{"compound": "FrCeZnTe3", "space_group": "Cmcm", "method": "r2SCAN+rVV10", "volume per atom [Å³/atom]": 38.5}
{"compound": "trigonal SrAu2Ga2Sn", "space_group": "P-3m1, #164", "method": "DFT-r2SCAN", "volume per atom [Å³/atom]": 22.6}
{"compound": "tetragonal Hf5Ni2Ir", "space_group": "I4/mcm, #140", "method": "DFT-r2SCAN", "volume per atom [Å³/atom]": 18.1}
{"compound": "orthorhombic VCrRhIr", "space_group": "Pmmm, #47", "method": "DFT-r2SCAN", "volume per atom [Å³/atom]": 13.5}
{"compound": "cubic Fr2YAgI6", "space_group": "Fm-3m, #225", "method": "r2SCAN+rVV10", "volume per atom [Å³/atom]": 43.1}
{"compound": "monoclinic Ba2In2SnBi4", "space_group": "C2/m, #12", "method": "r2SCAN+rVV10", "volume per atom [Å³/atom]": 34.2}
{"compound": "monoclinic Ag2GaAl", "space_group": "C2/c, #15", "method": "DFT-r2SCAN", "volume per atom [Å³/atom]": 16.6}
{"compound": "hexagonal TbPdSb", "space_group": "P6_3/mmc, #194", "method": "DFT-r2SCAN", "volume per atom [Å³/atom]": 22.9}
{"compound": "tetragonal RbKAl2Sn2", "space_group": "P4mm, #99", "method": "DFT-r2SCAN", "volume per atom [Å³/atom]": 31.4}
{"compound": "Ba4PtI4", "space_group": "C2/m", "method": "r2SCAN+rVV10", "volume per atom [Å³/atom]": 44.4}
{"compound": "hexagonal Cs5LiSb2", "space_group": "P6_3/mmc, #194", "method": "r2SCAN+rVV10", "volume per atom [Å³/atom]": 49.5}
{"compound": "orthorhombic VRh2", "space_group": "Pnma, #62", "method": "DFT-r2SCAN", "volume per atom [Å³/atom]": 13.6}